According to r²SCAN, with independent particles, La6CoPb2 [Fm-3m] has a k_film(193 nm) of 2.08 and a film refractive index at 193 nm of 0.53.
According to r²SCAN, with independent particles, Y4RhGa3 [Pmm2] has a k_film(193 nm) of 2.07, a film refractive index at 193 nm of 1.42 and a thickness giving an optical density (OD) of 3 at a wavelength of 193 nm of 53 nm.
According to r²SCAN, with independent particles, LiAg6Cd [C2/m] has a k_film(193 nm) of 1.22, a film refractive index at 193 nm of 0.91 and a thickness giving an optical density (OD) of 3 at a wavelength of 193 nm of 92 nm.
According to r²SCAN+rVV10, with independent particles, BiNiTe [P213] has a k_film(193 nm) of 1.96 and a film refractive index at 193 nm of 1.25.